Simulation summary

Task: estimate the DFT-PBEsol result for MgCdTe2 (space group I-42d).
Answer: bulk modulus B 39 GPa

Task: estimate the DFT-r2SCAN result for CaSnF6 (space group P312).
Answer: lowest zone-center optical phonon frequency (negative if imaginary) 82.19 cm^-1, average high-frequency dielectric constant 2.037, polarization-averaged long-wavelength refractive index 1.427 and optical birefringence (extraordinary minus ordinary) 0.020

Q: What does DFT-r2SCAN give for HfCoGe2 (space group P4/nmm) (+3% biaxial strain in the (110) plane)?
A: The calculated band gap Eg is 0.00 eV.

Task: estimate the LMBJ result for AgIrS2 (space group R-3m).
Answer: CBM effective mass 0.37 m₀